DFT results

## cubic ZnS, V_S
hybrid DFT (HSE06) results
ε(2+/0) − E_v: 1.64 eV
E_c − ε(2+/0): 1.73 eV
ε(0/−) − E_v: 3.10 eV
E_c − ε(0/−): 0.27 eV
ε(−/2−) − E_v: 3.21 eV
E_c − ε(−/2−): 0.16 eV

## luzonite-type In0.75Ga0.25As in No. 215, O_As
r2SCAN+rVV10 with HSE06 band edges results
ε(+/0) − E_v: 0.58 eV
E_c − ε(+/0): 0.00 eV

## chalcopyrite In0.5Ga0.5P in No. 122, O_P, growth conditions giving the lowest defect formation energy
r2SCAN with HSE06 band edges results
remark: further charges may be stable
energy of formation for net charge +1 with the electron chemical potential at the VBM: 0.90 eV
energy of formation for net charge 0 with the electron chemical potential at the VBM: 2.02 eV
energy of formation for net charge -1 with the electron chemical potential at the VBM: 3.15 eV
energy of formation for net charge -2 with the electron chemical potential at the VBM: 5.64 eV

## MgMoN2 in P63/mmc, N vacancy, in the growth that favours it most
r2SCAN with HSE06 band edges results
energy of formation for net charge +1 with the electron chemical potential at the VBM: 1.27 eV
energy of formation for net charge 0 with the electron chemical potential at the VBM: 1.53 eV
energy of formation for net charge -1 with the electron chemical potential at the VBM: 2.19 eV
energy of formation for net charge -2 with the electron chemical potential at the VBM: 3.73 eV
energy of formation for net charge -3 with the electron chemical potential at the VBM: 5.60 eV

## Cu2MgSiTe4(101) surface in No. 121, outermost layer half a plane of Mg, subsurface Te
r2SCAN+rVV10 results
direction-averaged surface stress (tensile positive): 0.3 N/m

## Ga3AlP4 in I-42m, interstitial H
DD-RSH-CAM results
ε(+/−) − E_v: 1.36 eV
E_c − ε(+/−): 1.00 eV

## YP3O9 in P21/m, (10-1) surface, ending in 2 O over 2 O, from the bulk band edges
hybrid DFT (HSE06) results
ionization potential: 9.6 eV

## CaBiCr2O8 in I-4m2
DFT (r2SCAN) results
NN Cr–O separation: 1.67 Å
NN Bi–O separation: 2.38 Å
NN Ca–O separation: 2.39 Å